Computed values

DFT-PBE predicts that a neutral missing aluminum atom in rhombohedral ordered Al₀.₂Sc₀.₈N (R3̄m) (supercell size: 40 atoms) (remark: doubtful: the moment doesn't fit the electron count, so bands are partly filled on this k-mesh) has a total spin magnetic moment of the cell of 1.593 μ_B and a max. atomic spin moment ms of 0.195 μ_B.

DFT-PBEsol predicts that a neutral missing silicon atom in low quartz (SiO₂) (supercell size: 27 atoms) has a total spin magnetic moment of the cell of 4 μ_B and a max. atomic spin moment ms of 0.828 μ_B.

vdW-DF gives an arsenic-on-tellurium substitution in trigonal Cd₃S₂Te (P3m1) (at a (0001) biaxial strain of -3% (ordered structure's axes), site fraction 1/4) (remark: doubtful: the moment doesn't fit the electron count, so bands are partly filled on this k-mesh) a total spin magnetic moment of the cell of 0.553 μ_B and a max. atomic spin moment ms of 0.211 μ_B.

DFT-r2SCAN predicts that a cerium-on-yttrium substitution in rhombohedral YIn₂AlO₆ (R3) (with 25% cerium) has a total spin magnetic moment of the cell of 0.926 μ_B and a max. atomic spin moment ms of 0.833 μ_B.

AM05 predicts that N substituting for O (site 5 of 6) in MgZn5O6 (Cm) (16.7% N) (remark: doubtful) has a total spin magnetic moment of the cell of 0.119 μ_B and a max. atomic spin moment ms of 0.072 μ_B.

DFT-r2SCAN predicts that a neutral Rb vacancy in antifluorite Rb2S (Fm-3m) (24-atom cell) has a total spin magnetic moment of the cell of 0.999 μ_B and a max. atomic spin moment ms of 0.096 μ_B.

DFT-PBE gives a neutral missing cadmium atom in monoclinic Cd₂Sn₃O₈ (C2/m) (supercell size: 26 atoms) a total spin magnetic moment of the cell of 1.999 μ_B and a max. atomic spin moment ms of 0.358 μ_B.

DFT-PBEsol gives a gallium-on-silicon substitution in wurtzite SiC (substitution level 1/18) (remark: doubtful) a total spin magnetic moment of the cell of 0.115 μ_B and a max. atomic spin moment ms of 0.009 μ_B.

DFT-r2SCAN predicts that a neutral missing nitrogen atom (site 2 of 8) in monoclinic ordered Ge₁.₅Si₁.₅N₄ (Pm) (supercell size: 28 atoms) has a total spin magnetic moment of the cell of 1 μ_B and a max. atomic spin moment ms of 0.189 μ_B.

DFT-PBE predicts that a neutral missing oxygen atom (next to 1 Al and 1 Nb) in tetragonal ordered Pb₂AlTa₀.₅Nb₀.₅O₆ (I4/mmm) (supercell size: 40 atoms) (remark: doubtful) has a total spin magnetic moment of the cell of 0.222 μ_B and a max. atomic spin moment ms of 0.007 μ_B.

DFT-r2SCAN predicts that a niobium-on-tungsten substitution in spinel Na₂WO₄ (substitution level 1/4) has a total spin magnetic moment of the cell of 1 μ_B and a max. atomic spin moment ms of 0.212 μ_B.

DFT-PBE gives a bismuth-on-germanium substitution (site 5 of 5) in monoclinic ordered Si₀.₅Ge₂.₅N₄ (Pm) (substitution level 1/10) (remark: doubtful) a total spin magnetic moment of the cell of 0.500 μ_B and a max. atomic spin moment ms of 0.112 μ_B.

DFT (LDA) predicts that a neutral missing chromium atom in rhombohedral CrCl₃ (supercell size: 32 atoms) has a total spin magnetic moment of the cell of 18 μ_B and a max. atomic spin moment ms of 3.092 μ_B.

DFT-PBE gives a silver-on-magnesium substitution in tetragonal ordered Mg₀.₅Zn₀.₅O (P4̄m2) (substitution level 1/8) a total spin magnetic moment of the cell of 0.999 μ_B and a max. atomic spin moment ms of 0.301 μ_B.

DFT-PBEsol gives a neutral missing nitrogen atom (3-fold site) in orthorhombic LiGe₂N₃ (Cmc2₁) (supercell size: 36 atoms) a total spin magnetic moment of the cell of 1 μ_B and a max. atomic spin moment ms of 0.111 μ_B.

PBEsol+U gives Mn substituting for Cd in CdS (I-4m2) (under +2% of biaxial strain in the (001) plane, 6.25% Mn) a total spin magnetic moment of the cell of 5.002 μ_B and a max. atomic spin moment ms of 4.522 μ_B.

r²SCAN+rVV10 gives neutral gallium on the sulfur site in β-GaS (P6₃/mmc) (supercell size: 32 atoms) (remark: doubtful: the moment doesn't fit the electron count, so bands are partly filled on this k-mesh) a total spin magnetic moment of the cell of 0.667 μ_B and a max. atomic spin moment ms of 0.094 μ_B.

DFT-PBE gives a sulfur-on-nitrogen substitution in trigonal SrMg₂N₂ (P3̄m1) (substitution level 1/12) (remark: doubtful) a total spin magnetic moment of the cell of 0.187 μ_B and a max. atomic spin moment ms of 0.013 μ_B.

mBJ predicts that neutral magnesium on the aluminum site in orthorhombic ordered Mg₀.₅Cd₀.₅GaAlO₄ (Imm2) (supercell size: 28 atoms) has a total spin magnetic moment of the cell of 1 μ_B and a max. atomic spin moment ms of 0.302 μ_B.

rev-vdW-DF2 predicts that a neutral missing hafnium atom in monoclinic Hf₂TiS₆ (C2/m) (supercell size: 27 atoms) (remark: doubtful: the moment doesn't fit the electron count, so bands are partly filled on this k-mesh) has a total spin magnetic moment of the cell of 0.649 μ_B and a max. atomic spin moment ms of 0.121 μ_B.

optB88-vdW gives an aluminum-on-lead substitution in tetragonal ordered PbHf₀.₅Ti₀.₅O₃ (P4mm) (substitution level 1/8) (remark: doubtful: the moment doesn't fit the electron count, so bands are partly filled on this k-mesh) a total spin magnetic moment of the cell of 0.700 μ_B and a max. atomic spin moment ms of 0.164 μ_B.

DFT-r2SCAN gives a neutral Ag vacancy in chalcopyrite AgGaS2 (I-42d) (32-atom cell) (remark: doubtful) a total spin magnetic moment of the cell of 0.909 μ_B.

DFT-PBE gives a nitrogen-on-oxygen substitution (site 3 of 4) in monoclinic LuScSi₂O₇ (C2) (substitution level 1/21) a total spin magnetic moment of the cell of 1 μ_B and a max. atomic spin moment ms of 0.837 μ_B.

PBE+D3(BJ) gives a lead-on-gallium substitution in monoclinic ordered In₀.₇₅Ga₀.₂₅Se (Cm) (+1% biaxial strain in the (101̄0) plane, 1/4 doping) (remark: doubtful: the moment doesn't fit the electron count, so bands are partly filled on this k-mesh) a total spin magnetic moment of the cell of 0.630 μ_B and a max. atomic spin moment ms of 0.063 μ_B.